Simulation summary

- trigonal F6 In1 Mo1 Zn1 in P312: r2SCAN+U average electron effective mass 0.99 m₀
- orthorhombic Ca1 Ga1 Ir1 Sn1 in Amm2: DFT (r2SCAN) B_0 75 GPa